Q: What does r2SCAN+rVV10 shifted to the HSE06 gap give for Ba2GeBi2 [P21/c]?
A: The refractive index n (λ → ∞) is 3.76, the electronic dielectric constant is 14.1, the real part of the complex refractive index at 589 nm is 3.49, the double refraction at long wavelengths is 0.548, the 589 nm birefringence is 0.145 and the direct absorption onset at α = 1 μm⁻¹ is 0.89 eV.

Task: estimate the r²SCAN result for In₂Ag₇Sr₃ [R3̄m].
Answer: ρλ figure of merit along the worst transport axis 22.4 ×10⁻¹⁶ Ω m²

Task: estimate the r2SCAN+rVV10 result for Ag₂CuSe₂O₆ [C2/m].
Answer: single-crystal elastic constant C44 11.2 GPa, single-crystal elastic constant C55 11.0 GPa, single-crystal elastic constant C66 5.1 GPa, single-crystal elastic constant C15 8.1 GPa, single-crystal elastic constant C25 1.3 GPa and single-crystal elastic constant C35 -11.1 GPa

Task: estimate the r²SCAN result for CoFeZr₂ [P4/mmm].
Answer: mean Zr Bader volume 14.4 Å^3, mean Fe Bader volume 18.3 Å^3 and mean Co Bader volume 18.4 Å^3

Q: What does r2SCAN+U give for Ba2VO(PO4)2 [C2/c]?
A: The B0 is 58 GPa.

Task: estimate the r²SCAN result for MoTi₄C₄N [R3̄m].
Answer: volume-normalized absorption cross section of a small nanosphere in water (400–700 nm) 11 μm²/μm³ and volume-normalized absorption cross section of a small nanosphere in water (700–1350 nm) 9.4 μm²/μm³

Q: What does r²SCAN give for calcium iron hydride (Ca₂FeH₆) [Fm3̄m]?
A: The shortest Fe–H bond length is 1.59 angstrom and the shortest Ca–H bond length is 2.47 angstrom.

Q: What does r2SCAN+U give for CrMgBaF₇ [P2₁/c]?
A: The single-crystal elastic constant C11 is 92.4 GPa, the single-crystal elastic constant C12 is 48.4 GPa, the single-crystal elastic constant C13 is 42.4 GPa, the single-crystal elastic constant C22 is 101 GPa, the single-crystal elastic constant C23 is 38.0 GPa and the single-crystal elastic constant C33 is 131 GPa.

Q: What does r²SCAN give for SnAlY₂ [P2₁/m]?
A: The shortest Al–Sn bond length is 2.77 angstrom and the shortest Y–Al bond length is 3.11 angstrom.

Task: estimate the r²SCAN result for Sr3In3Sn [C2/m].
Answer: number of electrons in occupied 5s states per In atom 1.4, barycentre of the filled part of the In 5s band referenced to the Fermi energy -5.33 eV, number of electrons in occupied 5p states per In atom 2.7, barycentre of the filled part of the In 5p band referenced to the Fermi energy -1.76 eV, number of electrons in occupied 5s states per Sn atom 1.4 and barycentre of the filled part of the Sn 5s band referenced to the Fermi energy -7.68 eV

Task: estimate the r2SCAN+rVV10 result for YCeLiS₄ [Imma].
Answer: effective mass of electrons along the crystallographic b axis 24 m0

Task: estimate the r²SCAN result for PbB₁₂H₁₂ [P31c].
Answer: energy above the hull (EAH) 0.0 meV/atom, cohesive energy 4.41 eV atom⁻¹, crystallographic density Dx 2.34 g/cm3 and DFT+SOC formation energy -0.188 eV atom⁻¹